AgScInAl [Pmmm] (+1.5% uniaxial strain along [010]) was studied in MACE-MPA-0 (machine-learned potential), where its volume equals 19.8 Å³/atom.

Within PET-OMat-S (machine-learned potential), Ta2V2CrRh [Pm] is found to have a volume of 14.8 Å³/atom.

MgSiB4 [Cmmm] was studied in r2SCAN meta-GGA, where its volume equals 8.9 Å³/atom.

Within DFT (PBEsol), TiAu4Zn3 [Cmmm] is found to have a volume of 15.6 Å³/atom.